Computed values

[HSE06 ΔSCF on r2SCAN+rVV10 geometries] (101)-oriented α-cristobalite SiO2 with a single-silanol surface concentration of 4.9 × 10¹⁴ cm⁻², surface O atom (bonded to Si, and to Hf of the adsorbate; 0.3 Å below the adsorbate-free surface's top heavy atom) beside the adsorbed product of the step O-HfCl3* + glycol → O-HfCl2(OCH2CH2OH)* + HCl (earlier: HfCl4 binds at O-H and loses Cl as HCl), coverage 0.61 per nm² (remark: its lab check passed, but had no case like this; the product may have lower forms): O 1s core-level binding energy (CLBE, from the surface's pre-adsorption vacuum level, aligned to one measured peak) = 537.04 eV, O 1s CLS relative to the substrate component = -0.92 eV
[r2SCAN ΔSCF on r2SCAN+rVV10 geometries] fluorinated (-111) surface of monoclinic HfO2 with 18.3 F atoms per nm², surface O atom (bonded to 3 Hf; 3.2 Å below the adsorbate-free surface's top heavy atom) beside intact adsorbed SiMe2(NMe2)2, coverage 0.76 per nm² (remark: its lab check passed, but had no case like this; the surface is metastable, as it has a lower form; a bond of the surface opens): O 1s core-level binding energy (CLBE, from the surface's pre-adsorption vacuum level, aligned to one measured peak) = 537.46 eV, O 1s CLS relative to the substrate component = -0.37 eV, initial-state contribution to the O 1s core-level shift relative to the substrate peak = -0.36 eV, O 1s core-level shift from the substrate line (final-state part only) = -0.01 eV